First-principles data

* gaseous TaCl5(SMe2), name: pentachloro(dimethyl sulfide)tantalum: B2GP-PLYP-D3(BJ)//ωB97X-D3(BJ) (remark: not checked against measurements; DFT may falsely share the charge between the ion's pieces) adiabatic ionization potential (cation consists of loosely bound fragments) 8.99 eV
* orthorhombic Cu$_{2}$GeSe$_{3}$ [Imm2, no. 44], relaxed using the r2SCAN functional, a the shortest axis and b the longest: r2SCAN + SOC (remark: it has a gap, or nearly one, in some functional, so may be no metal) ⟨v$_{F}$⟩ 3.27 ×10⁵ m/s
* pristine TiN(100), N atom (bonded to H and 2 C) of intact adsorbed imidazole, 0.86 nm⁻² coverage: r2SCAN ΔSCF on r2SCAN+rVV10 geometries (remark: not checked against measurements; the hole is probably overscreened in this small cell; a charge-transfer final state, so the main line may lie higher) core-level N 1s binding-energy shift (relative to N bonded to H and 2 C in gaseous imidazole, after adding the adsorbate-free surface's work function) -2.06 eV, final-state (screening) part of the N 1s shift (relative to N bonded to H and 2 C in gaseous imidazole, after adding the adsorbate-free surface's work function) -3.24 eV
* alpha-quartz SiO$_{2}$, nearest-neighbor $\mathrm{C_{Si}}$–$\mathrm{Cu_{i}}$ pair, charge +1, atom: O with 1 C at 1.45 Å, 1 Si at 1.68 Å and 1 Cu at 2.06 Å, 1.4 Å from the defect: r2SCAN meta-GGA ground-state partial charge on oxygen from Bader analysis -1.36 e, defect-induced change in the Bader charge on oxygen 0.27 e
* LaMgGa [P-62m], r2SCAN structure: r2SCAN + Boltzmann transport with a constant mean free path (remark: this method missed its lab check; the bands' parts of the mean Hall coefficient nearly cancel, so unequal scattering could change even its sign; so anisotropic that a polycrystal's value can lie far from the mean) ordinary Hall effect (OHE) coefficient in a weak a-axis magnetic field at 295 K (negative for electrons) -110 ×10⁻¹⁰ m³/C, low-field ordinary Hall coeff. (295 K, B ∥ c, n-type negative) 110 ×10⁻¹⁰ m³/C, ordinary ⟨R$_{H}$⟩ (295 K, B → 0, orientation average) -36.6 ×10⁻¹⁰ m³/C
* the gas-phase dissociative ionization e⁻ + HfCp(OMe)2 → Hf(OMe)2 + Cp⁺ + 2 e⁻: ωB97M-V//ωB97X-D3(BJ) (remark: not checked against measurements) 0 K thermochemical threshold energy 12.40 eV
* zinc-blende BP [F-43m, no. 216], $\mathrm{Y_{B}}$ defect, neutral charge state, relaxed off-site Y configuration: r2SCAN + T-matrix (remark: not checked against measurements) phonon frequency at the scattering resonance 2.6 THz
* SiH$_{3}$SiH$_{2}$SiH$_{2}$* → SiH$_{2}$SiH$_{2}$* + SiH$_{3}$* reaction on silicon-terminated PtSi(011) (axes b < a < c): optB88-vdW//rev-vdW-DF2 (remark: the same calculation in rev-vdW-DF2 missed its lab check) intrinsic activation energy of the surface step, from the adsorbed reactant 0.61 eV
* NiAl [Pm-3m], free-standing 1.29 nm thick (100) film, 9 atomic layers, both faces Al-terminated, with 6.1 N atoms/nm² adsorbed in an ordered layer on the top face: r2SCAN meta-GGA (remark: not checked against measurements) E$_{ads}$ per N atom (vs. ½ N$_{2}$, negative = exothermic, ZPE excluded) -1.24 eV
* amorphous oxide of In and Zn in the atomic ratio 5:1, O atom (bonded to 4 In; 3.99 Å from the defect) at interstitial H (charge -1; as H on metal; nearest metals Zn at 1.6 Å, In at 1.9 Å, In at 2.9 Å, Zn at 3.1 Å and In at 3.5 Å): r2SCAN meta-GGA (remark: such values missed their lab check; a learned potential made the glass; usually not the lowest form at this charge) ¹⁷O quadrupole coupling constant (C_Q) -1.49 MHz, electric field gradient asymmetry parameter 0.53
* rutile GeO$_{2}$ [P4$_{2}$/mnm, no. 136], nearest-neighbor $\mathrm{Si_{Ge}}$–$\mathrm{v_{Ge}}$ pair, lowest-energy state along the hop path: r2SCAN meta-GGA (remark: a rival form or path lies close; an unsure charge correction; not checked against measurements) relaxation volume for q = -4, E$_{F}$ at the VBM 6.1 Å³, defect relaxation volume in charge state -4 at E$_{F}$ = E$_{CBM}$ -26.9 Å³
* Al,F-codoped polar orthorhombic HfO$_{2}$ (Pca2₁) with Al on 3.12% of cation sites and F on 1.56% of anion sites, all stresses relaxed to zero, one SQS model Hf$_{31}$AlO$_{63}$F, homogeneous (not domain-wall) switching with polar and spacer layers swapped: DFT-LDA (remark: the same calculation in r2SCAN+rVV10 missed its lab check; real films switch at far lower fields) ideal coercive field from the steepest point of the switching energy profile, forward 20.3 MV/cm, ideal coercive field from the steepest point of the switching energy profile, backward 17.8 MV/cm
* bare amorphous HfO$_{2}$ surface, reaction Hf(NMe2)4 → Hf(NMe2)3* + NMe2* (Hf(NMe2)4 = tetrakis(dimethylamido)hafnium), supercell area of 1.19 nm²: HSE06-D3(BJ)//r2SCAN+rVV10 (remark: not checked against measurements; one patch of a glass that a learned potential made; other bonds change too) ΔE$_{rxn}$ (separated reactants → adsorbed products, surface annealed) -4.69 eV
* isolated Ru adatom on Ru(0001) with 0.25 ML N: DFT (PBEsol) (remark: functionals disagree on its spin; the added element's arrangement is assumed) minimum adatom–N distance in the ground-state adsorption geometry 1.85 Å, adsorption height at the most stable site, measured from the clean surface's topmost atom 0.80 Å, net atomic charge from Bader analysis at the most stable site 0.30 e, size of the adatom's Hirshfeld spin moment at its lowest-energy binding site 0.00 μB
* a shorted capacitor of polar (Pca21) Hf0.5Zr0.5O2 (001) between Si-ended WSi2(001) electrodes, 8 cation planes thick, ordered alloy, tetragonal WSi2 strained to fit the film, abrupt single-domain model, polarization counted from cubic fluorite, polarized from bottom to top, with one O moved from the film's outermost layer into the electrode at the bottom interface, one per 53 Å², neutral cell, planes counted from the interface that the polarization points away from: r2SCAN+rVV10 (remark: not checked against measurements) shift of the local bands in cation layer 1 caused by the defect, measured from the Fermi energy -0.16 eV, shift of the local bands in cation layer 2 caused by the defect, measured from the Fermi energy -0.17 eV, shift of the local bands in cation layer 3 caused by the defect, measured from the Fermi energy -0.14 eV, shift of the local bands in cation layer 4 caused by the defect, measured from the Fermi energy -0.11 eV, shift of the local bands in cation layer 5 caused by the defect, measured from the Fermi energy -0.08 eV, shift of the local bands in cation layer 6 caused by the defect, measured from the Fermi energy -0.04 eV
* Zn-substituted wurtzite BeO (8.33% cation-site substitution), no applied stress, one SQS realization with cell contents Be$_{44}$Zn$_{4}$O$_{48}$, uniformly poled (one domain): DFT-LDA (remark: not checked against measurements) elastic constant C$_{11}$ 423 GPa, elastic constant C$_{12}$ 139 GPa, elastic constant C$_{13}$ 106 GPa, elastic constant C$_{33}$ 459 GPa, elastic constant C$_{44}$ 127 GPa
* Ti-doped Pbcn HfO$_{2}$ (6.25 cat.% Ti), lattice-matched to the polar phase's (001) plane under -3% biaxial strain, own minimum-energy orientation, cation disorder from a single Hf$_{30}$Ti$_{2}$O$_{64}$ SQS: r2SCAN+rVV10 (remark: not checked against measurements) short lattice constant of the pseudocubic cell 4.849 Å, intermediate pseudo-cubic cell parameter 5.065 Å, longest pseudocubic lattice parameter 5.770 Å
* Hf$_{2}$SnC MAX phase, relaxed using the r2SCAN functional: PBEsol + Boltzmann transport with a constant mean free path (remark: not checked against measurements) orbital MR (B ⊥ I, Bλ = 100 T nm, three-axis average) 0.81 %, orbital MR (B ⊥ I, Bλ = 1000 T nm, three-axis average) 25 %, orbital Δρ/ρ (B ∥ I, three-axis average, Bℓ = 100 T nm) 0.31 %, orbital Δρ/ρ (B ∥ I, three-axis average, Bℓ = 1000 T nm) 7.2 %
* Ti substituting for Si at the (131) twin boundary in C54 TiSi2, 1.37 solute atoms per nm², with a the shortest axis and c the longest: r2SCAN meta-GGA minimum Ti-Si internuclear distance 2.48 Å, d$_{min}$(Ti-Ti) 2.75 Å, Bader charge of the Ti solute 1.12 e, GB expansion along the plane normal, referenced to the clean GB 0.10 Å
* Ir [Fm-3m, no. 225], interstitial N at the 1/2⟨110⟩ edge dislocation, Burgers vector b = 1/2⟨110⟩, ξ = ⟨112⟩, glide on (111), linear defect density of 1 per 9.4 Å: RPBE on PBEsol geometries (remark: the same calculation in r2SCAN missed its lab check in other metals; the core shifts or is rebuilt, so it depends on the defects' spacing) defect–dislocation interaction energy, with attraction counted as positive 2.06 eV
* (Al, F) co-doped rutile TiO$_{2}$ with 1 Al replacing Ti and 1 F replacing O in 8 formula units, lowest-energy configuration found, (101) film coherently strained to SnO$_{2}$, space group P1, ideal rutile axes: DFT-LDA (remark: not checked against measurements; for one orientation of the dopants; the cell is polar, so this may be a frozen ferroelectric's response; undoped rutile TiO2 comes out much too soft; includes local shifts around the defects) ionic polarisation (point-charge model, formal valences) 23.8 μC/cm2
* β-Si$_{3}$N$_{4}$ [P6$_{3}$/m, no. 176], substitutional vanadium impurity at the Si site, charge state -1, 2 unpaired electrons, free-carrier scattering neglected, defect concentration 1 × 10²⁰ cm⁻³, directionally averaged: HSE06 (partly with r2SCAN force constants) + T-matrix and Boltzmann transport (remark: the same calculation in r2SCAN missed its lab check on dopants that give free carriers; the defect's scattering is probably a little low; leaves out scattering by the defect's spin or reorientation; this method makes the pure crystal's conductivity far too high) κ$_{lat}$(200 K) 121 W/(m·K), κ$_{lat}$(400 K) 67.2 W/(m·K), κ$_{lat}$(600 K) 48.4 W/(m·K)
* removal of one chlorine atom from an isolated MoCl$_{5}$ molecule to leave MoCl$_{4}$: CCSD(T)//ωB97X-D3(BJ) (remark: not checked against measurements; some of this molecule's thresholds have a large triples correction) 0 K bond dissociation energy 1.85 eV
* amorphous indium gallium zinc oxide with an atomic ratio of In:Ga:Zn = 3:1:1, In atom (neighbours O at 2.06, 2.09, 2.11, 2.13 and 2.16 Å; nearest metal In at 3.20 Å; 2.17 Å from the defect) at an O vacancy (charge +1; the missing O was bonded to 2 In, 1 Ga and 1 Zn; nearest metals Ga at 1.6 Å, In at 2.2 Å, In at 2.3 Å, Zn at 2.6 Å and Ga at 3.2 Å): LAK on r2SCAN geometries (remark: not checked against measurements; a learned potential made the glass; the structure isn't a minimum in HSE06; it may ionize in a larger cell; the isotropic part lacks core polarization; this form is never the stable one in HSE06) isotropic hyperfine constant A$_{iso}$ of ¹¹⁵In 60.0 MHz, principal ¹¹⁵In hyperfine coupling constant of least magnitude 55.0 MHz, ¹¹⁵In hyperfine coupling tensor principal component (intermediate in magnitude) 57.0 MHz, largest-magnitude principal value of the ¹¹⁵In hyperfine tensor 68.0 MHz